According to an independent-particle absorption spectrum (r²SCAN+rVV10, shifted to HSE06's gap), monoclinic Br7CuLiNb (C2, no. 5) (gap: HSE06, wavelength: 589, thickness: 500) has a calculated optical absorption edge minus bandgap of 0.05 eV, a refractive index at 589 nm of 1.83 and a refractive-index anisotropy at 589 nm of 0.700.
According to an independent-particle absorption spectrum (r²SCAN, shifted to HSE06's gap), monoclinic AgF4Li (C2/m, no. 12) (gap: HSE06, wavelength: 589, thickness: 500) has a calculated optical absorption edge minus bandgap of 0.32 eV, a variation of the optical absorption onset with polarisation of 0.27 eV, a linear absorption coefficient at a wavelength of 589 nm of 0.00 per μm, a maximum theoretical power conversion efficiency (PCE) of a solar absorber layer 500 nm thick of 2.3 %, a refractive index at 589 nm of 1.83 and a refractive-index anisotropy at 589 nm of 0.555.